Computed values

* WMo3SeTe7 (space group Pm), -0.5% uniaxial strain along [100]: PBE+D3(BJ) density of states within about 0.4 eV of the Fermi level 0.337 states/eV per atom, energy relative to the unstrained cell 0.194 meV/atom, uniaxial stress, positive in tension -0.602 GPa